First-principles data

| crystal | system | theory | remark | ΔE_seg,FS from interstitial bulk W, minimum-energy site on either fracture surface, negative if bound [eV] |
|---|---|---|---|---|
| B solute at the Σ17 (530)[001] symmetrical tilt GB in bcc W | one segregated atom for every 0.88 nm² of boundary | r2SCAN | not checked against measurements | -4.02 |